Calculated properties

| formula | symmetry | system | functional | remark | ionization energy [eV] |
|---|---|---|---|---|---|
| monoclinic ordered W₀.₅Mo₀.₅O₃ | Pm | isolated sheet, layer number N = 1 | rVV10 | doubtful | 8.82 |
| Sn2ScBiSb2Te8 | - | sheet | GGA-PBE | doubtful | 5.14 |
| rhombohedral ordered Si₀.₅Ge₀.₂₅Sn₀.₂₅ (112̄0) surface | R3m | slab thickness 6.1 Å, H-passivated | DFT-LDA | - | 4.84 |
| Si₂N₂O (disilicon dinitride oxide) | - | thin (110)-oriented layer, thickness ≈ 9 Å, P substituted for the outermost N | PW91 | - | 5.70 |
| Mo₂WS₆ | - | isolated sheet | HSE06@PBE | - | 6.05 |
| zincblende aluminium phosphide (1 1 0) surface | F4̄3m | film thickness 11.6 Å | r2SCAN+D3(BJ) | - | 6.02 |
| hexagonal BN (boron nitride) | P6̄m2 | isolated sheet, layer number N = 1 | rVV10 | - | 5.85 |
| cubic BAs | F-43m | (110) surface, 10.2 Å film | GGA-PBEsol | - | 5.18 |